potassium hexachloroniobate(V) in F-43m, (001) plane strained biaxially by +2.4% by DFT-PBEsol → computed minimum direct band gap 1.996 eV
K2InBiI6 in Fm-3m by DFT-PBE (remark: doubtful: the gap is so narrow that the bands may be crossed or inverted) → computed minimum direct band gap 0.058 eV